Q: What does DFT-HSE06 give for Mg on Si's site next to S on O's site in α-quartz SiO2 in P3221 (in its lowest form at each charge) (remark: not checked against measurements)?
A: The change in defect formation energy at -1.5% volumetric strain under hydrostatic deformation, charge state 0 is 27 meV, the change in defect formation energy at +1.5% volumetric strain under hydrostatic deformation, charge state 0 is -18 meV, the ΔE_form (-2% biaxial strain, (001) plane, q = 0) is -1 meV, the ΔE_form (+2% biaxial strain, (001) plane, q = 0) is 65 meV, the formation enthalpy change of the defect in charge state 0 with uniaxial loading along [100] to -1% strain, preferred orientation is -60 meV and the formation enthalpy change of the defect in charge state 0 with uniaxial loading along [100] to +1% strain, preferred orientation is -79 meV.

Q: What does r2SCAN molecular dynamics give for the recoil ejection of O from the surface of fluorinated monoclinic HfO2(-111), with 18.3 F per nm² (kick 50° from the outward normal at a random open azimuth to the O atom, which has 3 O-Hf bonds to the surface and lies 1.84 Å below the highest atom, 1.31 nm² cell at 0 K, one trajectory after a recoil of 14.48 eV)?
A: The site-projected magnetic moment of the O (atomic spheres) at 70.88 fs is 1.57 μB and the site-projected magnetic moment of the O (atomic spheres) at 85.28 fs is 1.57 μB.

Task: estimate the r2SCAN molecular dynamics result for the recoil ejection of AlBr2 from the surface of Br-modified Al(111) (4.8 Br nm⁻² added to the bare surface) (kick along the outward normal to the group AlBr2 as a whole, which has 1 Al-Al and 1 Al-Br bonds to the surface and whose Al lies 0.98 Å below the highest atom, 0.83 nm² cell at 0 K, one trajectory after a recoil of 4.764 eV, the departing fragment being the kicked atoms with any ligands that hung on them, less any that have broken away).
Answer: departing fragment's kinetic energy normal to the surface at 23.44 fs 4.37 eV, departing fragment's kinetic energy normal to the surface at 50.71 fs 3.63 eV, departing fragment's kinetic energy normal to the surface at 77.98 fs 2.86 eV, departing fragment's kinetic energy normal to the surface at 105.25 fs 2.12 eV, departing fragment's kinetic energy normal to the surface at 144.21 fs 1.29 eV and departing fragment's kinetic energy normal to the surface at 194.86 fs 0.81 eV

Q: What does DFT-r2SCAN give for H_i in C-type yttria (net spin 1 μB at charge 0 and 0 μB at charge -1, in a metastable form at charge 0) (remark: one charge is never the lowest (negative U); such energies were too low in their lab check)?
A: The vertical photoluminescence energy for electron capture at charge 0 is 2.14 eV.

Task: estimate the r2SCAN+rVV10 result for wurtzite ZnS doped with 16.7% Cd on the cation sites (stress-free, one quasi-random Zn40Cd8S48 cell).
Answer: density (ρ) 4.323 g/cm3, effective polar optical phonon frequency in the plane normal to c 271 cm⁻¹ and effective IR-active phonon frequency for E ∥ c 266 cm⁻¹

Task: estimate the r2SCAN with half a core hole result for an O atom (neighbours Zn at 1.91 Å (which has 3 O), Zn at 1.98 Å (4 O), Zn at 2.10 Å (4 O), In at 2.36 Å (5 O); 2.61 Å from the defect) at an O vacancy (charge 0; the missing O was bonded to 2 In and 2 Zn; nearest metals Zn at 1.8 Å, In at 2.2 Å, In at 2.2 Å, Zn at 2.4 Å and Zn at 3.1 Å) in amorphous ternary oxide containing indium and zinc in a mole ratio of 1 to 3 (1 eV broadening, energy scale calibrated to ZnO's measured peak) (remark: not checked against measurements; a learned potential made the glass; it may ionize in a larger cell).
Answer: cross section at the 1st of 2 maxima in the O K-edge NEXAFS spectrum 1.08 Mb and O K-edge XAS peak cross-section (peak 2 of 2) 0.63 Mb

Q: What does HSE06 on r2SCAN+rVV10 geometries give for polar orthorhombic (Pca21) HfO2 with Ce on 12.5% of the cation sites ((111) film at +2% biaxial strain, one quasi-random Hf28Ce4O64 cell, uniform polarization reversal through the tetragonal structure)?
A: The computed Eg (at the transition state) is 3.96 eV.

Q: What does DFT-PBEsol give for antisite disorder in ZrAl in Cmcm (long-range order parameter 0.00, where 1 is ordered and 0 random) (remark: the lattice partly rebuilt itself on relaxing; a cell changed shape, which a film might not allow)?
A: The electronic density of states at the Fermi energy, N(EF) is 0.74 states/(eV atom) and the per-atom energy increase over the pristine crystal is 0.191 eV atom⁻¹.

Q: What does rev-vdW-DF2 give for Ru(CH2CHCHCH2)(CO)3 on the (0001) surface of ruthenium precovered with 10.1 oxygen atoms per nm² (1.59 nm² cell) (remark: this method missed its lab check on clean surfaces; a ligand is bound by another atom than usual)?
A: The binding energy to the surface (negative if bound) is -1.56 eV and the adsorption energy relative to that on the clean surface (positive = destabilized) is 2.67 eV.

Task: estimate the rev-vdW-DF2 result for Si2H6 adsorbed on Si-terminated PtSi(011) (axes b < a < c) precovered with 3.8 CH2CHCH2 per nm² (1.58 nm² cell) (remark: this method missed its lab check on clean surfaces).
Answer: binding energy to the surface (negative if bound) -0.38 eV and adsorption energy relative to that on the clean surface (positive = destabilized) -0.03 eV

Q: What does r2SCAN with HSE06 band edges give for Li_Zn in Zn4SeS3 in P-43m (an ordered alloy) (remark: a further charge may be stable; this method missed its lab check)?
A: The most positive thermodynamically stable charge state is 0.00 e and the minimum stable charge q_min is -1 e.

Q: What does HSE06-D3(BJ)//r2SCAN+rVV10 give for the reaction O-ZnCl* + H2O → O-Zn(OH)* + HCl (co-reactant's ligand exchange; following O-H* + ZnCl2 → O-ZnCl* + HCl; the grafted Zn is bonded to one O and one OH of the surface) on hydroxylated wurtzite ZnO(0001), with 5.6 bridging OH per nm² (1.08 nm² cell) (remark: r2SCAN+rVV10 missed its lab check on barriers; a higher saddle may lie on the way; a lower path may exist; other bonds change too; the barrier may be largely the molecule's release from another site; the polar slab has an unscreened field; the products lie above the transition state; the reference surface relaxed to a lower form; the saddle covers only part of the step; the surface rearranged as it relaxed)?
A: The Ea (from the adsorbed state) is 1.12 eV, the barrier height measured from the separated reactants is -0.34 eV and the maximum rise in energy from any state to a later one on the full reaction and desorption profile is 2.61 eV.

Q: What does DFT-r2SCAN give for wurtzite-type GaN with beryllium substituted on 8.33% and tin on 8.33% of the cation sites (stress-free, one quasi-random Ga40Be4Sn4N48 cell, lowest unconstrained path found for polarization reversal in 48 formula units) (remark: not checked against measurements)?
A: The ΔEsw (switching barrier) is 106.8 meV per formula unit.

Q: What does r2SCAN+rVV10 give for polar orthorhombic ZrO2 whose cation sites are 6.25% La and 6.25% Sc, with 3.12% of the O sites vacant to compensate (stress-free, one quasi-random Zr28La2Sc2O62 cell) (remark: a more distorted form of the stress-free polar phase is lower)?
A: The density (ρ) is 5.880 g/cm3 and the effective IR-active phonon frequency is 289 cm⁻¹.

Q: What does ωB97M-V//ωB97X-D3(BJ) give for the gas-phase dissociation Mn(iPr-amd)2⁺ → Mn(iPr-amd) + iPr-amd⁺ (rearranged) (iPr-amd: N,N'-diisopropylacetamidinato) (remark: not checked against measurements)?
A: The energy of dissociation at 0 K is 3.57 eV.

Task: estimate the DFT-r2SCAN result for Hf on Al's site next to Si on Al's site in wurtzite AlN in P63mc (in its lowest form at each charge) (remark: not checked against measurements).
Answer: lowest principal elastic dipole moment at charge 0 (positive sign: defect expands the lattice) 7.4 eV, intermediate eigenvalue of the elastic dipole tensor in charge state 0 (positive for lattice expansion) 10.5 eV and largest eigenvalue of the defect force-dipole tensor at charge 0 (positive when the defect expands the lattice) 13.3 eV